r2SCAN+SOC run on Ca₃MoO₆ (space group No. 148), p-type transport (remark: The holes are so heavy that they may hop rather than move in bands, which the calculation assumes) finished: Seebeck coefficient at 900 K (doping 1e+18 per cm³) = 862 μV/K, Seebeck coefficient at 900 K (doping 1e+19 per cm³) = 663 μV/K, Seebeck coefficient at 900 K (doping 1e+20 per cm³) = 465 μV/K, Seebeck coefficient at 900 K (doping 1e+21 per cm³) = 266 μV/K
r2SCAN+SOC run on Sr₂PdZrO₆ (space group No. 14) (remark: The undoped crystal's own electrons and holes change the coefficient by 10 μV/K or more up to 10¹⁸ per cm³ at 900 K, and the second set's often at heavier doping and lower temperature too. Those values hang on the gap, and on giving electrons and holes the same relaxation time. r2SCAN usually makes a gap too narrow. HSE06 gives these bands a gap of 2.92 eV) finished: undoped Seebeck coefficient (best conducting, 900 K) = -774 μV/K, undoped Seebeck coefficient (second, 900 K) = -760 μV/K, undoped Seebeck coefficient (third, 900 K) = -755 μV/K
r2SCAN+SOC run on strontium trisulfide (space group No. 41) finished: undoped Seebeck coefficient with scattering by density of states (900 K) = 622 μV/K
HSE06+SOC run on rhombohedral lanthanum aluminate, mobile electrons finished: highest power factor over relaxation time (300 K) = 6.4 ×10¹⁰ W/(m K² s), highest power factor over relaxation time (600 K) = 17 ×10¹⁰ W/(m K² s), highest power factor over relaxation time (900 K) = 31 ×10¹⁰ W/(m K² s)
r2SCAN+SOC run on tantalum dioxide (space group No. 88) (remark: The undoped crystal's own electrons and holes change the coefficient by 10 μV/K or more up to 10¹⁹ per cm³ at 600 K and up to 10²⁰ at 900 K, and the second set's often at heavier doping and lower temperature too. Those values, of which some even have their sign reversed, hang on the gap, and on giving electrons and holes the same relaxation time. r2SCAN usually makes a gap too narrow. HSE06 gives these bands a gap of 1.32 eV; The holes are so heavy that they may hop rather than move in bands, which the calculation assumes) finished: undoped conductivity over relaxation time (a, 600 K) = 0.017 ×10¹⁸ per Ω m s, undoped conductivity over relaxation time (a, 900 K) = 0.25 ×10¹⁸ per Ω m s, undoped conductivity over relaxation time (c, 600 K) = 0.026 ×10¹⁸ per Ω m s, undoped conductivity over relaxation time (c, 900 K) = 0.35 ×10¹⁸ per Ω m s
r2SCAN+SOC run on magnesium silver antimonide (space group No. 216), p-type transport (remark: The undoped crystal's own electrons and holes change the coefficient by 10 μV/K or more up to 10²¹ per cm³ at 300 K, up to 10²¹ at 600 K and up to 10²¹ at 900 K, and the second set's often at heavier doping and lower temperature too. Those values hang on the overlap, and on giving electrons and holes the same relaxation time. r2SCAN can close a real gap. HSE06 gives these bands no gap) finished: Seebeck coefficient at 600 K (doping 1e+18 per cm³) = 0 μV/K, Seebeck coefficient at 600 K (doping 1e+19 per cm³) = 0 μV/K, Seebeck coefficient at 600 K (doping 1e+20 per cm³) = 2 μV/K, Seebeck coefficient at 600 K (doping 1e+21 per cm³) = 16 μV/K
r2SCAN+SOC run on potassium hexafluoropalladate(IV) (space group No. 164), p-type transport (remark: The holes are so heavy that they may hop rather than move in bands, which the calculation assumes) finished: Seebeck coefficient at 600 K (doping 1e+18 per cm³) = 840 μV/K, Seebeck coefficient at 600 K (doping 1e+19 per cm³) = 641 μV/K, Seebeck coefficient at 600 K (doping 1e+20 per cm³) = 443 μV/K, Seebeck coefficient at 600 K (doping 1e+21 per cm³) = 242 μV/K
r2SCAN+U run on Na₄FePtO₆ (space group No. 5) finished: mean on site force constant (Na) = 81 N/m, mean on site force constant (Fe) = 182 N/m, mean on site force constant (Pt) = 613 N/m, mean on site force constant (O) = 163 N/m